Simulation summary

PBEsol run on orthorhombic Li2TaNbO6 (Imm2) finished: minimum optical phonon frequency ω_min at the Γ point (imaginary modes negative) = -133.1 cm^-1, average high-frequency dielectric constant = 4.718, polarization-averaged long-wavelength refractive index = 2.172
PBEsol run on InGa3P2As2 (P3m1), at 2 GPa finished: minimum optical phonon frequency ω_min at the Γ point (imaginary modes negative) = 45.20 cm^-1
PBEsol run on orthorhombic BaTiF6 (Cmme), lattice fixed to that of BaZrF6 finished: minimum optical phonon frequency ω_min at the Γ point (imaginary modes negative) = -172.0 cm^-1
PBEsol+D3(BJ) run on orthorhombic BaS3 (Aea2) finished: minimum optical phonon frequency ω_min at the Γ point (imaginary modes negative) = 48.49 cm^-1
SevenNet-0 (machine-learned potential) run on cubic CdRhNiPb (F-43m) finished: minimum optical phonon frequency ω_min at the Γ point (imaginary modes negative) = 70.55 cm^-1
HSE06 run on MAX-phase Ti2GeC finished: minimum optical phonon frequency ω_min at the Γ point (imaginary modes negative) = 98.97 cm^-1
HSE06 run on tetragonal Ti3NbMoAl (I4/mmm) finished: minimum optical phonon frequency ω_min at the Γ point (imaginary modes negative) = -131.5 cm^-1
PBEsol run on double perovskite Ba2ScNbO6, at 4 GPa finished: minimum optical phonon frequency ω_min at the Γ point (imaginary modes negative) = 80.19 cm^-1, lattice thermal conductivity at 300 K, averaged over x, y and z = 6.523 W/(m K), isotropic average of the lattice thermal conductivity tensor at 300 K in the absence of isotopic disorder = 6.539 W/(m K)